Q: What does r²SCAN give for orthorhombic ScSn [Pnma, No. 62]?
A: The DOS at the Fermi level (SOC included) is 0.50 per eV per atom.

Task: estimate the r²SCAN result for CaHgPb [P63/mmc].
Answer: DOS at the Fermi level (SOC included) 0.30 per eV per atom

Q: What does r²SCAN give for orthorhombic Y4MgSn4 [Pnma, No. 62]?
A: The DOS at the Fermi level (SOC included) is 0.51 per eV per atom.

Q: What does r²SCAN give for tetragonal ZrTiGe2Sb2 [P4mm, No. 99]?
A: The DOS at the Fermi level (SOC included) is 0.37 per eV per atom.

Q: What does r²SCAN give for orthorhombic Ag4AuZn [Amm2, No. 38]?
A: The DOS at the Fermi level (SOC included) is 0.28 per eV per atom.

Task: estimate the r²SCAN result for orthorhombic Y5P4Te [Immm, No. 71].
Answer: DOS at the Fermi level (SOC included) 0.19 per eV per atom

Q: What does r²SCAN give for tetragonal La2Pd4AuZn3 [P-4m2, No. 115]?
A: The DOS at the Fermi level (SOC included) is 0.45 per eV per atom.

Task: estimate the r²SCAN result for rhombohedral Nb3V3Ir2 [R32, No. 155].
Answer: DOS at the Fermi level (SOC included) 0.53 per eV per atom and cohesive energy including spin-orbit coupling 6.20 eV atom⁻¹

Q: What does r²SCAN give for Co2Ni3Pt [R-3m]?
A: The DOS at the Fermi level (SOC included) is 1.01 per eV per atom and the cohesive energy including spin-orbit coupling is 4.73 eV atom⁻¹.

Task: estimate the r²SCAN result for orthorhombic Mg5Pt6Sb [Immm, No. 71].
Answer: DOS at the Fermi level (SOC included) 0.25 per eV per atom

Q: What does r²SCAN give for Ag3Au4 [Immm]?
A: The DOS at the Fermi level (SOC included) is 0.26 per eV per atom.

Q: What does r²SCAN give for monoclinic Y8GaSn2 [C2/m, No. 12]?
A: The DOS at the Fermi level (SOC included) is 0.85 per eV per atom.

Task: estimate the r²SCAN result for tetragonal Y2Au2Sn [P4/mbm, No. 127].
Answer: DOS at the Fermi level (SOC included) 0.35 per eV per atom

Q: What does r²SCAN give for hexagonal ErV6Sn6 [P6/mmm, No. 191]?
A: The DOS at the Fermi level (SOC included) is 0.30 per eV per atom.

Q: What does r²SCAN give for Gd3Os4Ge13 [Pm-3n]?
A: The DOS at the Fermi level (SOC included) is 0.38 per eV per atom.

Q: What does r²SCAN give for cubic Sc4Ir7Si6 [Im-3m, No. 229]?
A: The DOS at the Fermi level (SOC included) is 0.40 per eV per atom and the cohesive energy including spin-orbit coupling is 6.33 eV atom⁻¹.